DFT results

| compound | theory | remark | activation energy relative to the separately adsorbed reactants [eV] |
|---|---|---|---|
| elementary step Al(CH3)2Cl* + Ti(CH3)Cl3* → Al(CH3)2Cl2* + Ti(CH3)Cl2* on Al-terminated Al3Ti(110) | RPBE//rev-vdW-DF2 | an adsorbate has partly split; further bonds break past the saddle | 0.88 |